[r²SCAN+rVV10] Zn8Bi3Sb13 (P1): average volume per atom = 31 Å³/atom